First-principles data

With DFT-r2SCAN, we obtain for SrRh2SnAs in #129 a volume of 20.1 A^3/atom.
Calculations on La8As3NTe4 in #166 with r²SCAN+rVV10 yield a volume of 30.0 A^3/atom.
Calculations on K3ScCr2S6 in #12 with DFT-r2SCAN yield a volume of 21.3 A^3/atom.
Calculations on YMnW2O8 in #1 with r²SCAN+U yield a volume of 12.6 A^3/atom.
Calculations on TlTaSi3O9 in #188 with DFT-r2SCAN yield a volume of 14.2 A^3/atom.
Calculations on AgIrF5 in #15 with DFT-r2SCAN yield a volume of 14.8 A^3/atom.
With r²SCAN+rVV10, we obtain for Cs2ZnPo2 in Ibam a volume of 44.7 A^3/atom.
With DFT-r2SCAN, we obtain for Pd6PtGe in Cmmm a volume of 14.9 A^3/atom.
With DFT-r2SCAN, we obtain for RhPd14Pt in #38 a volume of 15.0 A^3/atom.
With DFT-r2SCAN, we obtain for Zr10GeSb6 in #162 a volume of 21.8 A^3/atom.
Calculations on CuCmO2 in #166 with DFT-r2SCAN yield a volume of 16.8 A^3/atom.
With DFT-r2SCAN, we obtain for CsTlRu2O8 in #12 a volume of 19.8 A^3/atom.
Calculations on BaZnAl in #63 with r²SCAN+rVV10 yield a volume of 30.7 A^3/atom.
With DFT-r2SCAN, we obtain for Ti2CrRh in #123 a volume of 14.4 A^3/atom.
With DFT-r2SCAN, we obtain for Y2Ag3Au2 in #65 a volume of 21.4 A^3/atom.
Calculations on Ba8CaY3Cu12O24 in #12 with r²SCAN+U yield a volume of 14.8 A^3/atom.
Calculations on ScFe4Si2 in #58 with DFT-r2SCAN yield a volume of 13.2 A^3/atom.
Calculations on La2ScGa in #11 with DFT-r2SCAN yield a volume of 27.7 A^3/atom.
With DFT-r2SCAN, we obtain for SrPdPt2 in #166 a volume of 19.2 A^3/atom.
With DFT-r2SCAN, we obtain for α-dialuminum trisulfide in #169 a volume of 21.4 A^3/atom.
With r²SCAN+rVV10, we obtain for Ra2HgO2Br2 in C2/m a volume of 27.7 A^3/atom.
Calculations on ScMg3Ag2 in #26 with DFT-r2SCAN yield a volume of 20.2 A^3/atom.
With DFT-r2SCAN, we obtain for Ca2WN3 in #2 a volume of 15.3 A^3/atom.
Calculations on Sr2SiSe4 in #11 with r²SCAN+rVV10 yield a volume of 27.5 A^3/atom.